r²SCAN gives an extra He atom in amorphous Ti37Al27C36 (in one cell, at the highest saddle of the easiest endless path, with nearby atoms Ti 1.80, Al 2.16, Al 2.36 Å away) (remark: a learned potential made the glass; no mode is imaginary here, as the unstable one also moves the host) a vibrational frequency of He in the fixed host (lowest of three modes) of 303 cm⁻¹, a vibrational frequency of He in the fixed host (middle of three modes) of 443 cm⁻¹ and a vibrational frequency of He in the fixed host (highest of three modes) of 772 cm⁻¹.